Calculated properties

| crystal | symmetry | system | method | remark | result |
|---|---|---|---|---|---|
| single Cl-for-O substitution in amorphous-phase InGaZnO4 | - | O site, originally CN = 3 with r(O–Ga) = 1.83, 1.85 Å and r(O–Zn) = 1.96 Å | HSE06 | a learned potential made the glass; not checked against measurements; one site in one model | Fermi level, counted upwards from the conduction band minimum, at which the ion takes two electrons and parts into a neutral O vacancy and a distant ion (charge +1) 0.56 eV |
| bare cubic TaN(100), distorted | - | C atom (bonded to 3 H and C) of intact adsorbed BuSH, coverage 0.65 per nm² | r²SCAN ΔSCF on r²SCAN+rVV10 geometries | its lab check passed, but had no case like this; the thin slab distorts; the surface is metastable, as it has a lower form; the slab is probably too thin, so it may be 0.4 eV off; the hole is probably overscreened in this small cell | C 1s core-level binding energy relative to EF (calibrated against one experimental peak) 285.98 eV |
| c-In2O3 | - | F interstitial (F_{i}), spin magnetic moments of 2 and 1 μB in charge states +1 and 0, respectively | HSE06 | the same atoms are lower as another defect; the host itself traps this carrier about as well | (0/1+) CTL above the VBM 0.25 eV; (0/1+) CTL below the CBM 2.36 eV |
| SiO2-on-Si3N4 structure | - | added As atom (bonded to 1 N at 1.81 Å, 1 O at 1.90 Å and 1 Si at 2.51 Å; at the interface) at a Si dangling bond (backed by two N and one O) with As in place of the Si (charge -2; at the interface) in a stack | r²SCAN ΔSCF on HSE06 geometries | atoms' shifts narrowly missed their lab check; one small model of the interface | solid-minus-gas difference in arsenic 3d binding energy, taken from the top of the valence band of amorphous Si3N4 for the solid and from the vacuum level for AsH3 gas -9.34 eV |
| isolated Sr atom on substrate-free 1T-SnS2 single layer with a cross-layer S vacancy pair on nearest-neighbour top and bottom sites | - | - | RPBE on r²SCAN+rVV10 geometries | the same calculation in r2SCAN+rVV10 missed its lab check; a lower state that displaces an atom of the sheet isn't counted | E_sheet + E_free atom − E_sheet+atom at the most stable site 3.83 eV; energy at the most stable site relative to an adatom on the pristine sheet -0.51 eV |
| 4H-SiC | - | substitutional Fe impurity at the Si site (Fe_{Si}), Si_h site, net magnetic moment 5 μB when the charge is -1 and 4 μB when it is -2 | HISS | such values missed their lab check | classical (Franck-Condon) emission energy for radiative electron capture at charge -1 0.42 eV; vertical photoionisation energy for electron release from charge state -2 1.04 eV; vertical emission energy for radiative hole capture at charge state -2 2.64 eV; E_opt (vertical), hole photoionization to the valence band from charge -1 3.26 eV |
| bare Si(100), with buckled dimers (p(2×2)) | - | C atom (bonded to N and 3 C; C-N 1.48 Å, C-C 1.52 to 1.53 Å) of intact adsorbed SiH2(NHtBu)2, coverage 0.42 per nm² | PBEsol ΔSCF on r²SCAN+rVV10 geometries | its lab check passed, but had no case like this; at best metastable, as a reacted form is lower | C 1s BE (vs. E_vac of the adsorbate-free surface, one-point calibration to experiment) 291.40 eV |
| O3 on Ru(0001) with 1.3 DMBD nm⁻² preadsorbed | - | 1.59 nm² cell, dmbd: 2,3-dimethylbutadiene | RPBE//rev-vdW-DF2 | the same calculation in rev-vdW-DF2 missed its lab check on clean surfaces; includes a transfer of charge that depends on the cell, and is probably overstated; an adsorbed state may be short-lived; only a state on top of the layer, and a chemisorbed one may have been missed; it may split as it lands | adsorption energy E_ads (negative = bound) -0.40 eV |
| amorphous oxide with a metal composition of In:Ga:Zn = 2:1:3 | - | O atom (bonded to 2 In, 1 Ga and 1 Zn; to 1 In, 1 Ga and 1 Zn without the defect; 3.75 Å from the defect) at an O vacancy holding one H (charge +1; as H on metal; the missing O was bonded to 1 Ga and 2 Zn; nearest metals Ga at 1.8 Å, Zn at 1.9 Å, Zn at 2.1 Å, Zn at 2.9 Å and Ga at 3.3 Å) | LAK on r²SCAN geometries | such values missed their lab check; a learned potential made the glass | ¹⁷O QCC (C_Q) 3.12 MHz |
| CoCp(CO)2 adsorbed on Si-terminated CoSi2(111) precovered with 8.1 Cl per nm² | - | 1.49 nm² cell | rev-vdW-DF2 | this method missed its lab check on clean surfaces; the surface itself rearranges; it binds differently on the clean surface | weakening of adsorption relative to the clean surface (positive if weaker) 0.85 eV |
| clean Ge(001)-2×1 | - | reaction AlCl3(g) → AlCl2* + Cl* (dissociative adsorption; the two halves go to the two atoms of one dimer) at whichever two nearby dimer atoms give the lowest path (bare Ge and bare Ge), 2.56 nm² cell | r²SCAN+rVV10 | this method missed its lab check on barriers; the saddle may be that of another motion | transition-state energy relative to the adsorbed state 0.56 eV; ETS relative to separated reactants -1.23 eV; ΔE‡_rev 0.03 eV; overall activation energy, largest rise from any state to a later one 0.56 eV |
| zircon-type HfSiO4 | - | substitutional Mn impurity at the Si site (Mn_{Si}), each chemical potential set to the energy per atom of the pure element | HSE06 | a hybrid suits this metal reservoir poorly; not checked against measurements | defect formation energy of the -2 charge state for EF at the valence band edge 12.47 eV |
| MgZnO2 | Pmc2_1 | Co interstitial (Co_{i}), atomically ordered alloy | r²SCAN with HSE06 band edges | a lower state may be missing | highest stable charge q 3 e; lowest stable defect charge state 0.00 e |
| Ge-doped antipolar orthorhombic Pbca Hf0.75Zr0.25O2 with 3.12% of the cation sites occupied by Ge | - | cell and ions relaxed to zero stress, single Hf23Zr8GeO64 SQS cell | r²SCAN+rVV10 | - | O effective coordination number 3.4; average first-shell bond length of O 2.127 angstrom |
| ZrO2:(La,W) in the polar Pca2₁ phase, on 6.25% and 3.12% of cation sites respectively | - | stress-free, one Zr29La2WO64 SQS, homogeneous ferroelectric reversal, oxygen shifting across the cation planes via the Pbcm phase | PBEsol | the same calculation in r2SCAN+rVV10 missed its lab check; real films switch at far lower fields | ideal coercive field from the steepest point of the switching energy profile, forward 14.5 MV/cm; intrinsic coercive field from the maximum slope of the switching path, backward 14.4 MV/cm |
| hexagonal 2H-MoSe2 (P63/mmc) with Se sites 1% occupied by Sb (3.2×10²⁰ dopants/cm³) | - | layered bulk, periodic dopants (q = 0), undoped r2SCAN+rVV10 cell, w/o SOC | LAK on r²SCAN+rVV10 geometries | not checked against measurements | hole–dopant coupling strength (RMS matrix element × cell volume, Δk = 0.44 Å⁻¹, 0.25 eV from the VBM) 99 eV Å³ |
| water attack on B(OH)2–OSi(OH)3 with B–O bond rupture in the aqueous phase (molecular model of borosilicate glass) | - | +6 explicit H2O, pure H2O, associative | r²SCAN-D4/SMD//B3LYP-D4 | this method missed its lab check; the change with temperature is unreliable | base-10 logarithm of the per-bond Eyring rate (s⁻¹) in neat water at 80 °C 6.6; base-10 logarithm of the per-bond Eyring rate (s⁻¹) in neat water at 160 °C 5.9 |
| surface reaction SiHCl3* → SiCl3* + H* on silicon-terminated TaSi2(10-12) precovered with 7.9 CH3O/nm² | - | slab area 1.53 × 10⁻¹⁴ cm² per cell | rev-vdW-DF2 | the layer has a lower arrangement that the search missed; the surface itself rearranges; counts from the reactant's rearranged layer; the search may have missed a lower arrangement of the layer; may include a further rebuilding of the surface; the barrier may be too low, as DFT didn't follow the whole path | silicon-hydrogen distance in the activated complex (bond being broken) 1.95 angstrom; magnitude of the TS imaginary frequency with the slab atoms held fixed 724 cm^-1; Q_ads^TS (Bader, net) -0.58 e; zero-point vibrational energy correction to the forward reaction barrier -0.15 eV |
| surface step Si3H8* + F* → SiH3SiH2SiH2* + HF* on ZrSi2(021) (Si termination, cell setting c < a < b) | - | - | optB88-vdW//rev-vdW-DF2 | the same calculation in rev-vdW-DF2 missed its lab check; an adsorbed state has a lower form, perhaps behind a barrier; a pose with a barely broken bond is lower; the path may rise further; a lower path, on which other bonds change too, may exist; only an estimate, as no saddle converged | E_act vs. separately adsorbed reactants 0.88 eV |
| amorphous In-Ga mixed oxide with a molar In-to-Ga ratio of 1:2 | - | In atom (bonded to 6 O at 2.06 to 2.28 Å), defect-free, melt-quenched sample 5 | r²SCAN | such values missed their lab check, which had only other elements; a learned potential made the glass | ¹¹⁵In nuclear quadrupole coupling constant (C_Q) -186 MHz; asymmetry parameter η of the electric field gradient tensor 0.83 |
| gas-phase reaction Al(CH3CH(CH3)O)(CH3)2 + SiF(OSiH3)3 → Al(CH3CH(CH3)O)(CH3)F + Si(CH3)(OSiH3)3 | - | second reactant: a molecular model of a fluoride; surface modeled: silica | PW6B95-D3(BJ)//ωB97X-D3(BJ) | not checked against measurements | enthalpy of reaction at 298 K -49.9 kJ/mol |
| a Ge dangling bond (backed by three O) with added Cl near the interface of GeO2 on Ge(001) | - | 3.6 Å into the amorphous GeO2 from interface 2 | HSE06 | one site in one model; shallow levels aren't counted; a lower structure may be missing | stable defect charge state q from VBM to CBM of Ge 0.00 e |
| single Li atom on unsupported pristine trigonal-prismatic (1H) monolayer WSe2 at 6% equibiaxial tensile strain | - | - | rev-vdW-DF2 on r²SCAN+rVV10 geometries | not checked against measurements | ΔE‡ for passage through the sheet, relative to the landing site 2.39 eV |
| amorphous-phase GeSe | - | reaction Ge-Se + NH3 → Ge-NH2 + H-Se of one molecule with one Ge-Se bond, scission of a representative 2.4 Å bond, with 4 Se around the attacked germanium and 2 Ge subtending 98° at the leaving selenium | transition-state theory on r²SCAN+rVV10 | not checked against measurements; a learned potential made the glass; other bonds change too; includes the molecule's move from another atom, where it may react more easily; a higher saddle may lie on the way; no tunnelling or back reaction | common logarithm of the preexponential factor A in s⁻¹ (T = 25 °C, zero-point contribution included) 15.7; log₁₀ of the elementary-step rate constant in s⁻¹ once the molecule has reached the bond, at 400 °C 3.6; common logarithm of the preexponential factor A in s⁻¹ (T = 400 °C, zero-point contribution included) 14.4; log₁₀ of the elementary-step rate constant in s⁻¹ once the molecule has reached the bond, at 900 °C 7.8; common logarithm of the preexponential factor A in s⁻¹ (T = 900 °C, zero-point contribution included) 14.0 |